At the rev-vdW-DF2 level, a neutral Ge vacancy in a sheet of GeSb2Se4 (28-atom cell) (remark: doubtful) shows a work function Φ of 5.04 eV.
At the r2SCAN level, a bismuth atom occupying a tellurium lattice site (Bi_Te) in NaAlSTe (Pmm2, #25) (sublattice concentration 1/8) shows a calculated maximum gap around the Fermi energy of 0.262 eV and a calculated HOMO-LUMO gap of 0.262 eV.